First-principles data

a Si vacancy near the interface of SiO2 on Si(111), 3.8 Å into the Si from interface 2, at a site bonded to 4 Si by HISS (remark: one site in one model; shallow levels aren't counted; the defect moves or rebonds away from this site; a nearby site is lower; a lower state of another sort isn't counted; includes a wider rearrangement of the stack) => stable charge with the Fermi level at the VBM of Si 2 e, stable charge with the Fermi level at the CBM of Si 0.00 e
regular Si-Si bond with an added N atom near the Si4O5N2/Si(001) interface, 1.0 Å into the Si from interface 1 by r2SCAN (remark: one site in one model; shallow levels aren't counted) => stable charge with the Fermi level at the VBM of Si 0.00 e, stable charge with the Fermi level at the CBM of Si -1 e
O vacancy near the interfaces of Hf0.5Zr0.5O2 over SiO2 on Si(001), 0.1 Å into the amorphous SiO2 from interface 2, the first interface of SiO2 with Hf0.5Zr0.5O2, at a site bonded to 1 Hf + 1 Si + 1 Zr by HISS (remark: one site in one model; shallow levels aren't counted) => stable charge with the Fermi level at the VBM of Si 2 e, stable charge with the Fermi level at the CBM of Si 0.00 e
interstitial H near the interface of Al2O3 on Si(001), 0.5 Å into the amorphous Al2O3 from interface 1, the upper (001) face of Si against Al2O3, bonded to 1 O at charge +1, bonded to 1 Al at charge -1 by r2SCAN (remark: one site in one model; shallow levels aren't counted; its rebonding leaves an atom further out short of a bond; its depth differs with its charge) => stable charge with the Fermi level at the VBM of Si 1 e, stable charge with the Fermi level at the CBM of Si -1 e
V_N near the Si3N4/Si(001) interface, 0.3 Å into the amorphous Si3N4 from interface 1 by HISS (remark: one site in one model; shallow levels aren't counted; a nearby site is lower; a lower state of another sort isn't counted; the carrier is trapped on other atoms nearby; the defect moves or rebonds away from this site) => stable charge with the Fermi level at the VBM of Si 1 e, stable charge with the Fermi level at the CBM of Si -1 e
Cl-decorated N vacancy close to the interface of Si2N2O on Si(001), 0.2 Å into the Si from interface 1 by TASK (remark: one site in one model; shallow levels aren't counted) => stable charge with the Fermi level at the VBM of Si 2 e, stable charge with the Fermi level at the CBM of Si 0.00 e
interstitial hydrogen near the interface between HfSiO4 and Si(001), 0.2 Å into the amorphous HfSiO4 from interface 1, the upper (001) face of Si against HfSiO4, bonded to 1 Hf + 1 Si at charge +1, bonded to 1 Si at charge -1 by TASK (remark: one site in one model; shallow levels aren't counted; includes a wider rearrangement of the stack) => stable charge with the Fermi level at the VBM of Si 1 e, stable charge with the Fermi level at the CBM of Si -1 e